Computed values

Crystal & Space group & System & Functional & Remark & Result \\
\hline
PbCoS$_{2}$ & P4/nmm & ferromagnetic (100) planes stacked antiferromagnetically & r2SCAN & doubtful & largest spin moment on one atom 1.177 μB \\
ZnCdMnNbO$_{6}$ & P1 & ferromagnetic (010) planes stacked antiferromagnetically & r2SCAN+rVV10 & - & largest spin moment on one atom 3.378 μB \\
NpBr$_{3}$ & P6$_{3}$/m & under biaxial strain of +2.4% in the (0001) plane & r2SCAN-L & - & largest spin moment on one atom 3.956 μB; energy relative to the unstrained cell 2.172 meV/atom; mean in-plane stress, positive in tension 0.651 GPa \\
La2FeCoO6 & R-3 & -2.25% uniaxial strain along [0001] & B3PW91 & - & largest spin moment on one atom 4.067 μB \\
Ca$_{3}$CoO & Pm$\bar{3}$m & ↑↑↓ spin order & PBEsol+SOC & - & largest spin moment on one atom 1.327 μB; largest orbital moment on one atom, in size 0.189 μB; energy relative to the parallel start 39.03 meV per Co atom \\
AuNi$_{2}$VS$_{4}$ & P$\bar{4}$2m & - & HSE06 & - & largest spin moment on one atom 0.913 μB \\
KUF$_{6}$ & R$\bar{3}$ & - & PBEsol+SOC & - & largest spin moment on one atom 0.840 μB; largest orbital moment on one atom, in size 0.967 μB \\
MnSn$_{2}$O$_{2}$Cl$_{2}$ & C2/m & magnetic moments in a 120° spiral & LDA+U & - & largest spin moment on one atom 4.015 μB; energy relative to the parallel start -9.093 meV per Mn atom \\